Hf2ZnGe2As2 (P-4m2), (001)-oriented surface / r2SCAN meta-GGA / surface energy: 1.01 J/m2
ordered Mg0.5Zn0.5Al2S4 (F-43m), (100)-oriented surface / r2SCAN meta-GGA / surface energy: 0.60 J/m2